formula; space group; system; theory; remark; calculated band-gap energy [eV]; experiment
AlCuMg2S4; I-42m; on the lattice of Mg2CuAlSe4; mTASK; -; 3.08; -
C2H6N4Se2; P2_1/c; at 3 GPa; DFT-LDA; -; 1.10; -
I2Br; C2; +1% uniaxial strain along [100]; evGW0@r2SCAN; doubtful: the step to a band edge, which was taken from another method's bands, may not hold here; 2.77; -
AgCuBi2O2Se2; P-4m2; -; HSE06 hybrid DFT; -; 1.12; -
ordered Ga1.5Al0.5NAs; Pm; +1% biaxial strain in the (001) plane; HSE06 hybrid DFT; -; 0.00; -
FeB; P-6m2; +0.75% uniaxial strain along [1-100]; r2SCAN+rVV10; -; 0.00; unstrained FeB (Pnma): band gap = 0 eV (a metal, no gap)
AlTeF; P-1; -; HSE06+D3(BJ); -; 2.68; -
wurtzite ZnO; P6_3mc; -; HSE06 hybrid DFT; -; 2.35; band gap = 3.2 eV (bulk)
Ni3Sn4; C2/m; -3.6% uniaxial strain along [100]; HSE06 hybrid DFT; -; 0.00; unstrained Ni3Sn4 (C2/m): band gap = 0 eV (metallic, no gap)
Al5CoTi2; P4/mmm; at 4.5 GPa; TASK; -; 0.00; -
NbZr2Si2; P4/mbm; -3.6% uniaxial strain along [110], other dimensions held; DFT (PBEsol); -; 0.00; -
hcp Al; -; +0.8% uniaxial strain along [0001]; HSE06 hybrid DFT; -; 0.00; unstrained Al (Fm-3m): band gap = 0 eV (a metal, no gap)